First-principles data

formula & space group & system & method & remark & result & measured \\
\hline
CuAu & P4/mmm, tetragonal & γ-line for a rigid shift of 1/2[10-1] on the (111) plane & r²SCAN & - & slip vector length 2.690 Å & - \\
aqueous half-reaction [Cu(OH)2(H2O)3] + H⁺ + e⁻ ⇌ [Cu(OH)(H2O)] + 3 H2O & - & - & LC-ωPBE-D3(BJ)/SMD//B3LYP-D4 with no outer waters & the same calculation in ωB97M-V/SMD missed its lab check; the method's mean absolute error on like measurements is 0.44 V & standard reduction potential vs SHE 1.25 V & - \\
La2Zn5Pb & Cmcm & r2SCAN structure, axes a < c < b & r2SCAN + Boltzmann transport with a constant mean free path & not checked against measurements & transverse orbital magnetoresistance Δρ/ρ (averaged over three axes, with field times mean free path at 100 T nm) 2.7 %; transverse orbital magnetoresistance Δρ/ρ (averaged over three axes, with field times mean free path at 1000 T nm) 71 %; longitudinal orbital magnetoresistance Δρ/ρ (averaged over three axes, with field times mean free path at 100 T nm) 1.5 %; longitudinal orbital magnetoresistance Δρ/ρ (averaged over three axes, with field times mean free path at 1000 T nm) 36 % & - \\
MoOCl4 adsorbed on Si-terminated tetragonal MoSi2(112) precovered with 12.1 O per nm² & - & 1.24 nm² cell & r2SCAN+rVV10//rev-vdW-DF2 & the same calculation in rev-vdW-DF2 missed its lab check on clean surfaces; the surface itself rearranges; an adsorbed state may be short-lived; it may split as it lands; the layer has a lower arrangement that the search missed; may include a further rebuilding of the surface & adsorption energy (negative if bound) -2.37 eV & - \\
AlB2-type ScB$_{2}$ & - & no grain boundaries, completely diffuse surface scattering, orientation average & RPBE + a Boltzmann size-effect model & not checked against measurements; its bulk resistivity comes from a calculation that missed its lab check & thin-film resistivity at 295 K (5 nm thick) 18.0 μΩ cm; thin-film resistivity at 295 K (10 nm thick) 13.4 μΩ cm; thin-film resistivity at 295 K (20 nm thick) 10.9 μΩ cm; thin-film resistivity at 295 K (50 nm thick) 9.35 μΩ cm & - \\
NH$_{3}$ on the Al/Rh-terminated (110) surface of RhAl & - & - & optB88-vdW//rev-vdW-DF2 & the same calculation in rev-vdW-DF2 missed its lab check on binding energies & harmonic free energy of adsorption at 10 Pa (200 °C) 0.28 eV; harmonic free energy of adsorption at 10 Pa (300 °C) 0.49 eV; harmonic free energy of adsorption at 10 Pa (400 °C) 0.71 eV & - \\
gaseous IrCp(C2H4)(CO)⁺ & - & doublet, cation of: carbonyl(cyclopentadienyl)(ethylene)iridium & ωB97X-D3(BJ) & - & zero-point energy 4.066 eV & - \\
Ru-doped Σ5 (001) twist grain boundary in fcc Rh & - & solute coverage of one atom per 0.72 nm² & GGA-PBEsol & the same calculation in r2SCAN missed its lab check & segregation energy from a substitutional site in bulk Rh (negative if bound) (most stable site) -0.07 eV & - \\
vacuum-separated ZrO$_{2}$ (101) slab containing 8 cation planes and constructed from the non-centrosymmetric orthorhombic structure (space group Pca2_1) & - & P$_{s}$ along c, 1 × (NH$_{2}$⁻ on the + face, H⁺ on the − face) adsorbed per cell of area 37 Å² & r2SCAN+rVV10 & not checked against measurements & mean bond length of O bound to 2 cations (at the polarization's negative face) 1.98 Å; mean Bader charge of O bound to 2 cations (at the polarization's negative face) -1.25 e; mean bond length of O bound to 3 cations (at the polarization's negative face) 2.15 Å; mean Bader charge of O bound to 3 cations (at the polarization's negative face) -1.32 e; mean bond length of OH bound to 2 cations (at the polarization's negative face) 2.25 Å; mean Bader charge of OH bound to 2 cations (at the polarization's negative face) -0.72 e & - \\
a-InGaZnO (In:Ga:Zn = 10:1:1) & - & O atom (bonded to 4 In; 2.87 Å from the defect) at an O vacancy holding one H (charge -1; as H on metal; the missing O was bonded to 3 In; nearest metals In at 2.1 Å, In at 2.2 Å, In at 2.3 Å, In at 2.6 Å and In at 3.6 Å) & HSE06 on r2SCAN geometries & such values missed their lab check; a learned potential made the glass; it may ionize in a larger cell; metals trap two of the electrons, and in HSE06 such forms are almost never as stable as charge +1 & quadrupole coupling C_Q of ¹⁷O 1.60 MHz & - \\
gas-phase ion-pair formation e⁻ + IrH(chd) → IrH⁻ + chd⁺ + e⁻ & - & chd: 1,3-cyclohexadiene & ωB97M-V//ωB97X-D3(BJ) & not checked against measurements & thermochemical threshold energy at 0 K 9.66 eV & - \\
beta-Si$_{3}$N$_{4}$ & - & $\mathrm{Al_{Si}}$-$\mathrm{V_{N}}$ pair, charge -1, spin 1/2, on the N site with 3 Si at a mean 1.73 Å, about Cs symmetry, nucleus: N with 3 Si at 1.73 to 1.76 Å, 3.6 Å from the atom with the most spin, mean of 2 alike & r2SCAN on HSE06 geometries & - & quadrupole coupling eQVzz/h of ¹⁴N -2.30 MHz; net spin on the atom (in its Voronoi cell) 0.014 electrons & - \\
an adatom of H on free-standing monolayer 1T-HfSe2 & - & - & r2SCAN+rVV10 & - & most stable charge with Fermi level in mid gap 1 e & - \\
AbA/BaB/AcA/CbC/BcB-stacked 5-layer WSe$_{2}$ & - & stacking listed bottom to top, anions in uppercase & r2SCAN+rVV10 & not checked against measurements & mean electrostatic potential at layer 5's atoms minus layer 4's (from the bottom) -8.0 mV; electron transfer upward from layer 4 to layer 5 0.08 ×10¹² cm⁻² & - \\
SiBrCl$_{3}$ adsorbed on the Si-terminated (112) surface of tetragonal WSi$_{2}$ & - & - & detailed balance with unit sticking on optB88-vdW//rev-vdW-DF2 & the same calculation in rev-vdW-DF2 missed its lab check on binding energies & log10 of the desorption rate constant in s⁻¹ (200 °C) 11.2; log10 of the desorption rate constant in s⁻¹ (300 °C) 12.0; log10 of the desorption rate constant in s⁻¹ (400 °C) 12.6 & - \\
(2×1) Si(100) with F on every dimer atom, one each & - & etch step H(g) → H (on its neighbour Si), with the surface's Si-Si parted (the first reaction of H• near the Si-Si back bond of (*Si)2(*SiF)SiF), A = 1.18 nm² per surface cell & r2SCAN+rVV10 & not checked against measurements & reaction energy (from the separated reactants to the product) -1.03 eV & - \\
aqueous cleavage of the Si-Si bond of SiH2-SiH2 in the ring SiH2(SiH2)3 (a cluster model of amorphous silicon) by water & - & neat H₂O, direct path not via an adduct, 3 added explicit H₂O & B3LYP-D4/C-PCM & this method missed its lab check & Gibbs energy rise at 25 °C (between the two points that set ωB97M-V's barrier) 98.7 kJ/mol & - \\
Zr$_{5}$Pt$_{3}$ & P6$_{3}$/mcm, hexagonal & r2SCAN-optimized geometry & GGA-PBEsol & - & product ρλ of resistivity and mean free path (constant mean free path, along a) 24.6 ×10⁻¹⁶ Ω m²; product ρλ of resistivity and mean free path (constant mean free path, along c) 9.19 ×10⁻¹⁶ Ω m²; product ρλ of resistivity and mean free path (constant mean free path, from the conductivity's mean over directions) 15.8 ×10⁻¹⁶ Ω m² & - \\
amorphous HfO$_{2}$ surface bearing 6.7 OH groups per nm² & - & trichloro(cyclopentadienyl)hafnium adsorbed on a full inhibitor layer of bis(dimethylamino)dimethylsilane (bound by SiMe2(NMe2)2 + H* → SiC4H12N* + C2H7N; 1.7 per nm²), slab cell with a surface area of 1.19 nm² & rev-vdW-DF2//r2SCAN+rVV10 & not checked against measurements; one patch of a glass that a learned potential made & molecular adsorption energy (negative if bound) -0.49 eV & - \\
polar orthorhombic (Pca21) HfO2 with Ca on 3.12% of the cation sites and compensating vacancies on 1.56% of the O sites & - & (111) film at -2% biaxial strain, one quasi-random Hf31CaO63 cell, single domain, axis 1 the long one and 3 along the polarization as counted from fluorite & r2SCAN+rVV10 & not checked against measurements & elastic constant C44 96 GPa; elastic constant C55 98 GPa; elastic constant C66 136 GPa & - \\
gaseous RuO3F & - & name: fluorotrioxoruthenium & B2GP-PLYP-D3(BJ)//ωB97X-D3(BJ) & not checked against measurements; the double hybrid and the other functionals disagree & vertical ionization energy 9.21 eV; adiabatic ionization energy 9.08 eV & - \\
gas-phase dissociative electron attachment e⁻ + SnHMe3 → SnHMe2 + CH3⁻ & - & - & B2GP-PLYP-D3(BJ)//ωB97X-D3(BJ) & not checked against measurements & thermochemical threshold energy at 0 K 2.95 eV & - \\
rutile TiO2 with 1 Sr for Ti and 2 interstitial H in 8 formula units & - & lowest arrangement found, stress-free, space group Cm & r2SCAN+rVV10 & not checked against measurements; the rutile cell is partly reconstructed & effective coordination number of Sr 5.7; largest displacement of Sr from its ideal site 0.42 Å; largest displacement of O from its ideal site 0.47 Å; mean bond length of H 0.970 Å; shortest bond of H 0.970 Å; effective coordination number of H 1 & - \\
SiH$_{2}$Cl$_{2}$(ads) → SiH$_{2}$Cl(ads) + Cl(ads) on Si-terminated IrSi(011) (axes b < a < c) & - & - & r2SCAN+rVV10//rev-vdW-DF2 & the same calculation in rev-vdW-DF2 missed its lab check; no saddle was found on the path; further bonds break past the saddle & energy of the proposed path's top above the adsorbed reactant 0.03 eV; energy of the proposed path's top relative to the gas-phase reactant -0.48 eV & - \\
Al(C$_{2}$H$_{5}$)$_{3}$F/RuAl(100) (Al-terminated) & - & - & rev-vdW-DF2 & some starts fell apart, so it may be short-lived & net Bader charge on the adsorbate -1.04 e; work function change on adsorption (one adsorbate per 1.07 nm²) 0.50 eV; highest harmonic wavenumber of the adsorbate 2992 cm-1 & - \\
O interstitial near the amorphous SiO$_{2}$/amorphous InGaZnO$_{4}$ interface & - & 6.2 Å into the amorphous InGaZnO4 from interface 2, bonded to 1 In + 1 O + 1 Zn at charge +2, bonded to 2 Ga + 1 In + 1 Zn at charge -2, Fermi level at the VBM of amorphous InGaZnO4, against O2 molecules & HSE06 & one site in one model; includes a wider rearrangement of the stack; not converged with the cell's size; its depth differs with its charge; not checked against measurements & formation energy (charge -2) 5.17 eV & - \\
CoSi & P2$_{1}$3, cubic & - & r2SCAN+rVV10 on rescaled r2SCAN geometries & - & formation energy -0.53 eV per atom & formation enthalpy -100.42 kJ/mol \\
gaseous Sn(OH)4⁻ & - & doublet, anion of: tetrahydroxotin & ωB97X-D3(BJ) & - & shortest Sn-O distance (center to ligand) 2.022 Å; longest Sn-O distance (center to ligand) 2.087 Å; smallest O-Sn-O angle 89 degrees; largest O-Sn-O angle 180 degrees & - \\
Hf$_{2}$Pd & I4/mmm, tetragonal & r2SCAN-optimized geometry & r2SCAN + Boltzmann transport with a constant mean free path & not checked against measurements & transverse orbital magnetoresistance Δρ/ρ (averaged over three axes, with field times mean free path at 100 T nm) 0.56 %; transverse orbital magnetoresistance Δρ/ρ (averaged over three axes, with field times mean free path at 1000 T nm) 21 %; longitudinal orbital magnetoresistance Δρ/ρ (averaged over three axes, with field times mean free path at 100 T nm) 0.30 %; longitudinal orbital magnetoresistance Δρ/ρ (averaged over three axes, with field times mean free path at 1000 T nm) 12 % & - \\
free-standing (0001) film of 8 cation layers cut from layered hexagonal (P63/mmc) GaN & - & Miller indices referred to a 3.3 × 3.3 × 4.7 Å cell, clean surface & r2SCAN+rVV10 & not checked against measurements & surface energy (mean of both faces) 0.64 J/m²; energy relative to the bulk wurtzite (P63mc) phase 586.3 meV per cation; energy of the crystal that it was cut from relative to the bulk wurtzite (P63mc) phase 491.3 meV per cation; magnitude of the difference between its faces' vacuum levels 0.00 eV & - \\
a-InGaZnO (In:Ga:Zn = 3:1:2) & - & O atom (bonded to 2 In and 1 Zn; 2.94 Å from the defect) at an O vacancy holding two H (charge 0; as two H on metals; the missing O was bonded to 1 In, 1 Ga and 2 Zn; nearest metals Zn at 1.9 Å, Ga at 1.9 Å, Zn at 2.2 Å, In at 2.8 Å and Ga at 3.4 Å) & r²SCAN & such values missed their lab check; a learned potential made the glass & quadrupole coupling C_Q of ¹⁷O 4.43 MHz; field-gradient asymmetry η 0.06 & - \\
MoO2(acac)2 adsorbed on Mo(110) precovered with 3.4 C2H5 per nm² & - & 1.75 nm² cell, acac: acetylacetonate & r2SCAN+rVV10//rev-vdW-DF2 & the same calculation in rev-vdW-DF2 missed its lab check on clean surfaces & adsorption energy (negative if bound) -5.73 eV & - \\